{"formula": "TaW", "sg": "Cmmm, #65", "xc": "r²SCAN", "DOS at the Fermi level [per eV per atom]": 0.76}
{"formula": "Ca3CuIn3Sn2", "sg": "P-62m", "xc": "r²SCAN", "C_abs/V of a small sphere in water (400–700 nm) [μm²/μm³]": 14, "C_abs/V of a small sphere in water (700–1350 nm) [μm²/μm³]": 4.0}
{"formula": "LaPdZn2", "sg": "Cmcm, #63", "xc": "r²SCAN", "number of electrons in occupied 3d states per Zn atom": 10, "centre of gravity of the occupied Zn 3d states with respect to the Fermi energy [eV]": -7.30}
{"formula": "Ca2GaSi", "sg": "P2_1/m, #11", "xc": "r²SCAN", "C_abs/V of a small sphere in water (400–700 nm) [μm²/μm³]": 14, "C_abs/V of a small sphere in water (700–1350 nm) [μm²/μm³]": 5.3}
{"formula": "Sc3Pd2In3", "sg": "P-62m, #189", "xc": "r²SCAN", "average Bader volume of Sc [Å3]": 11.6, "average Bader volume of Pd [Å3]": 24.4, "average Bader volume of In [Å3]": 26.2}
{"formula": "Cu2NiF6", "sg": "C2/m, #12", "xc": "r²SCAN+U", "average Bader volume of Cu [Å3]": 8.8, "average Bader volume of Ni [Å3]": 8.9, "average Bader volume of F [Å3]": 12.3}
{"formula": "Ra3UO6", "sg": "P21/c", "xc": "r²SCAN", "zz component of the U electric-field-gradient tensor in its principal axis system [×10²¹ V/m²]": 11.3, "asymmetry parameter of the electric field gradient at U": 0.81}
{"formula": "La6Mg5Sn", "sg": "Cmmm, #65", "xc": "r²SCAN", "number of electrons in occupied 5d states per La atom": 2.6, "centre of gravity of the occupied La 5d states with respect to the Fermi energy [eV]": -1.18, "number of electrons in occupied 4f states per La atom": 0.1, "centre of gravity of the occupied La 4f states with respect to the Fermi energy [eV]": -0.71, "number of electrons in occupied 5s states per Sn atom": 1.4, "centre of gravity of the occupied Sn 5s states with respect to the Fermi energy [eV]": -7.14}
{"formula": "Pd2PoO4", "sg": "I41/a", "xc": "r²SCAN", "distance to the convex hull [meV/atom]": 20, "cohesive energy per atom [eV per atom]": 3.89, "mass per unit volume [g/cc]": 9.44, "E_form (SOC) [eV per atom]": -0.696}
{"formula": "C13H14O3S", "sg": "P-1, #2", "xc": "r²SCAN with spin–orbit coupling", "valence-band spin splitting Δv [meV]": 0.00, "VB spin-splitting coefficient α [eV Å]": 0.00, "spin splitting ΔCB [meV]": 0.00, "conduction-band spin-splitting coefficient α [eV Å]": 0.00}
{"formula": "La3Ag4Si4", "sg": "Immm", "xc": "r²SCAN", "color coordinate L*": 73, "a* coordinate in CIELAB color space": 1, "CIE b*": 2, "C*ab": 2}
{"formula": "Na2ZnBr4", "sg": "Pnma, #62", "xc": "r²SCAN+rVV10", "electron effective mass along c [mₑ]": 0.37, "me*[010] [mₑ]": 0.38, "electron effective mass along [100] [mₑ]": 0.42}